Simulation summary

A gain peak (mostly the symmetric N-H stretch of weakly hydrogen-bonded NH2 bonded to Si) in the infrared difference spectrum (after less before, reacting groups only, field normal to the surface, 20 cm-1 line width) of the step N-H* + HfBr4 → N-HfBr3* + HBr on (0001)-oriented β-Si3N4 with 6.0 NH2 and 6.0 NH surface species per nm² (lateral cell size 1.5 nm²) was studied in r2SCAN+rVV10 (remark: not checked against measurements; the product may have lower forms), where its per-cell gain in infrared absorption intensity, given as that of one equally tall line equals 26 km/mol. Within r2SCAN-D4//ωB97X-D3(BJ), gas-phase protolytic ligand exchange between InF3 and CH3C(O)OH forming In(CH3C(O)O)F2 and HF is found to have a heat of reaction ΔH at 298 K of -69.9 kJ mol⁻¹. Al on Ga's site next to interstitial F in InGaZnO4 (P2/m) (with its cations ordered, net spin 1 μB at charge 0 and 0 μB at charge -1) was studied in hybrid DFT (HSE06), where its acceptor ionization energy (0/-1) equals 0.99 eV and its acceptor level (0/-1) below Ec equals 2.03 eV. An O atom (bonded to 2 Si at 1.61 to 1.62 Å with an angle of 124°; 3.4 Å from the defect's centre; 5.8 Å into the amorphous SiO2 from the interface) at an O vacancy (charge 0; 2.5 Å into the amorphous SiO2 from the interface) in a stack of SiO2 on Si(111) was studied in r2SCAN ΔSCF on HSE06 geometries (remark: atoms' shifts narrowly missed their lab check; one small model of the interface), where its O 1s CLS vs. mean BE inside defect-free a-SiO2 equals -0.21 eV. a single Ni adatom at a triangular-microfacet step edge (B step) on the (0001) face of Mg was studied in transition-state theory on RPBE with r2SCAN+rVV10's prefactor (remark: the same calculation in r2SCAN+rVV10 missed its lab check on barriers; the adatom is metastable, as it's lower once it enters or rearranges the surface), where its single-path rate of adatom descent at the step via the hopping mechanism at 25 °C equals 68 s⁻¹, its single-path rate of adatom descent at the step via the hopping mechanism at 100 °C equals 9600 s⁻¹, its single-path rate of adatom descent at the step via the hopping mechanism at 250 °C equals 2.8e+06 s⁻¹ and its single-path rate of adatom descent at the step via the hopping mechanism at 400 °C equals 6.3e+07 s⁻¹. Si dangling bond back-bonded to one Ge, one O and one Si near the interface of HfO2/SiO2 on Si0.75Ge0.25(001) pseudomorphically strained to Si (0.6 Å into the Si0.75Ge0.25 from interface 1, the upper (001) face of Si0.75Ge0.25 against SiO2, total charge 0, reaction: Si• + H2O → Si-OH + H) was studied in RPBE (remark: one path at one site in one model; the released atom ends up bonded, not free; an end point may not be fully relaxed; the products have a lower arrangement; not checked against measurements), where its energy of the final state with respect to the neutral dangling bond plus free H2O equals 0.36 eV. the clean m-ZrO2(-111) surface with an adsorbed Co_4 cluster (most stable cluster geometry obtained, surface reaction not included) was studied in HSE06+D3(BJ)//r2SCAN+rVV10 (remark: the same calculation in r2SCAN+rVV10 missed its lab check; rests on an intact structure that is metastable against reacting with the surface), where its per-atom dissociation energy of the supported cluster into isolated adatoms equals 0.80 eV. Within DFT-PBEsol, randomly placed Si atoms on Al sites in RhAl (Pm-3m) (11.8 per 100 lattice sites, or 24% of the Al sites) (remark: a cell changed shape, which a film might not allow) is found to have an atomic RMSD from ideal lattice sites of 0.06 angstrom and an ε_max, largest principal strain against the volume-matched perfect crystal, in any cell, ±2 pp of 5.0 %. Within DFT (r2SCAN), a Ru-for-Sc substitution in cubic Sc2O3 (Ia-3, cubic) (Wyckoff 8a site, 6-fold coordinated by O, mean neighbour distance 2.12 Å) (remark: the spin is unsure) is found to have a local magnetic moment on the Ru atom in charge state -4, within its PAW sphere of 1.03 Bohr magnetons. an O-vacancy–2H complex near the interface of an Al2O3 overlayer on GaN(0001) (depth 2.7 Å in a-Al2O3 from interface 1 with the Ga face (0001) of GaN) was studied in HISS (remark: one site in one model; a metastable level in HSE06; the same calculation in HSE06 missed its lab check), where its ε(+1/0) − E_VBM, GaN equals 1.03 eV. Within LAK ΔSCF on r2SCAN geometries, an O atom (neighbours Zn at 1.91 Å (which has 5 O), Zn at 1.92 Å (4 O), In at 2.24 Å (4 O); 3.1 Å from the defect) at an O vacancy (charge 0; the missing O was bonded to 3 In; nearest metals In at 1.3 Å, In at 1.7 Å, In at 3.4 Å, Zn at 3.5 Å and In at 3.5 Å) in amorphous In-Zn mixed oxide with a molar In-to-Zn ratio of 2:1 (remark: not checked against measurements; a learned potential made the glass; the structure isn't a minimum in HSE06; it may ionize in a larger cell; includes a lasting rearrangement of the glass) is found to have an O 1s binding energy relative to the average for oxygen in the defect-free film of -0.95 eV. The complex formed by a Mg-for-Al substitution and a N-for-O substitution in corundum (Al2O3) (charge +3, spin 1/2, about C1 symmetry, nucleus: Al with 5 O at 1.73 to 1.92 Å, 2.34 Å from the atom with the most spin) was studied in PBEsol on HSE06 geometries (remark: the isotropic part lacks core polarization), where its ²⁷Al isotropic hyperfine coupling constant equals 1.69 MHz and its ²⁷Al anisotropic hyperfine constant b (A∥ = a + 2b) equals 1.25 MHz. Within r2SCAN+rVV10, a shorted capacitor of polar (Pca21) Hf0.5Zr0.5O2 (001) between W(110) electrodes (8 cation planes thick, ordered alloy, bcc W strained to fit the film, single domain, polarization counted from cubic fluorite, with Sn in place of all the outermost cations at its top interface, polarized toward the top interface, at the interface that the polarization points away from) (remark: not checked against measurements; an interface reacted) is found to have a density of atomic contacts across the interface between film-side Hf and electrode-side W of 13.9 per nm², a shortest Hf(film)–W(electrode) distance of 2.95 angstrom and an average Hf–W contact length (Hf in the film, W in the electrode) of 3.49 angstrom. Within hybrid DFT (HSE06), the complex formed by a Nb-for-Hf substitution and a Si-for-Hf substitution in monoclinic HfO2 (P21/c, monoclinic) (charge -2, spin 1/2, about C1 symmetry, nucleus: Nb with 7 O at 2.09 to 2.30 Å, part of the defect and with the most spin) (remark: not checked against measurements; may be spin-contaminated) is found to have an eQV_zz/h of the ⁹³Nb nucleus of -43.7 MHz and a ηQ of 0.75. the reaction of RhF6 with H2O2 to form Rh(OOH)F5 and HF in the gas phase was studied in r2SCAN-D4//ωB97X-D3(BJ) (remark: the same calculation in ωB97M-V missed its lab check on activation energies; part of the path wasn't followed, so the barrier may be higher), where its enthalpy change from separated reactants to the quartet-path TS at 298 K equals -29.4 kJ mol⁻¹. Within HSE06 on r2SCAN geometries, a Zn atom (bonded to 4 O; 3.53 Å from the defect) at interstitial H (charge +1; as a hydroxyl; nearest metals Ga at 2.4 Å, Ga at 2.5 Å, Ga at 2.6 Å, Zn at 2.9 Å and Zn at 3.1 Å) in amorphous Ga-Zn oxide (Ga:Zn = 1:1) (remark: such values missed their lab check; a learned potential made the glass; includes a lasting rearrangement of the glass) is found to have a C_Q(⁶⁷Zn) of 22.7 MHz.